Calculated properties

Calculations on the reaction Ru(chd)(CO)* → Ru(CO)* + chd* on Al/Ru-terminated RuAl(110) (chd: 1,3-cyclohexadiene) with r2SCAN+rVV10//rev-vdW-DF2 (remark: the same calculation in rev-vdW-DF2 missed its lab check; the saddle has no imaginary mode on a rigid slab; close to its periodic image, so may depend on the cell's size; DFT didn't follow the whole path; the slab's lower magnetic state isn't used) yield an activation barrier relative to the adsorbed reactant of 1.08 eV.